Calculations on Ag3Co(NH3)2(CN)6 (C2/c) with hybrid DFT (HSE06) yield a calculated band gap of 4.69 eV.

With hybrid DFT (HSE06), we obtain for Ag3TaBr2Cl6 (C2/m) a calculated band gap of 2.16 eV.

Calculations on Ca2Zn(PO4)2·2H2O (P-1) with hybrid DFT (HSE06) yield a calculated band gap of 6.85 eV.

With hybrid DFT (HSE06), we obtain for LiAgGeF6 (P-31c) a calculated band gap of 4.62 eV.

Calculations on CaIrGe3 (I4mm) with DFT (r2SCAN) yield a calculated band gap of 0.00 eV.

Calculations on Sr2La2Mn4O11 (I4/mmm) with hybrid DFT (HSE06) yield a calculated band gap of 1.02 eV.

With hybrid DFT (HSE06), we obtain for SrNbVO6 (P3) a calculated band gap of 4.39 eV.

With hybrid DFT (HSE06), we obtain for RhOF (Pmmn) a calculated band gap of 2.11 eV.

Calculations on Li3Ba2GaBi4 (P-4m2) with hybrid DFT (HSE06) yield a calculated band gap of 0.00 eV.

Calculations on wurtzite CoO (P63mc) with hybrid DFT (HSE06) yield a calculated band gap of 2.22 eV.

With DFT (r2SCAN), we obtain for La2Ir4Sn3Sb (P-4m2) a calculated band gap of 0.00 eV.

With hybrid DFT (HSE06), we obtain for C28H24CoN6O8 (P-1) a calculated band gap of 3.51 eV.

Calculations on AlCl4 (C2/m) with hybrid DFT (HSE06) yield a calculated band gap of 4.11 eV.

Calculations on ordered W0.75Mo0.25Se1.5S0.5 (P3m1) with hybrid DFT (HSE06) yield a calculated band gap of 0.95 eV.

Calculations on Ba3MnNpS6 (R-3c) with hybrid DFT (HSE06) yield a calculated band gap of 1.67 eV.

With hybrid DFT (HSE06), we obtain for CsAgO2 (Cmcm) a calculated band gap of 2.78 eV.

Calculations on CrZr6I12 (R-3) with hybrid DFT (HSE06) yield a calculated band gap of 1.59 eV.

With DFT (r2SCAN), we obtain for Hf3Zr3CoGa2 (P-62m) a calculated band gap of 0.00 eV.

Calculations on RbAg2InBr6 (R3) with hybrid DFT (HSE06) yield a calculated band gap of 2.33 eV.

Calculations on LiY6Al5 (Cmmm) with DFT (r2SCAN) yield a calculated band gap of 0.00 eV.

With hybrid DFT (HSE06), we obtain for Li7Nb8O24 (P1) a calculated band gap of 2.18 eV.

Calculations on Y2Se2S (C2/m) with hybrid DFT (HSE06) yield a calculated band gap of 2.24 eV.

With hybrid DFT (HSE06), we obtain for MoO2(HPO4)·H2O (P21/m) a calculated band gap of 4.66 eV.

With hybrid DFT (HSE06), we obtain for NaMnPaSe4 (Imma) a calculated band gap of 2.01 eV.

Calculations on FeRu5Ga4 (P4/mmm) with hybrid DFT (HSE06) yield a calculated band gap of 0.00 eV.

Calculations on LiCl2 (P-1) with r2SCAN+rVV10 yield a calculated band gap of 3.00 eV.

Calculations on MgIn2O4 (Cm) with hybrid DFT (HSE06) yield a calculated band gap of 2.91 eV.

With DFT (r2SCAN), we obtain for Mn4CuAl5 (P4/mmm) a calculated band gap of 0.00 eV.

With hybrid DFT (HSE06), we obtain for C9H4Ag2N2O3 (C2/c) a calculated band gap of 2.51 eV.

Calculations on KC2N2I (C2/m) with hybrid DFT (HSE06) yield a calculated band gap of 5.49 eV.

Calculations on CsNF6 (R-3m) with hybrid DFT (HSE06) yield a calculated band gap of 4.54 eV.

With hybrid DFT (HSE06), we obtain for Bi2FeO6 (P42/mnm) a calculated band gap of 0.00 eV.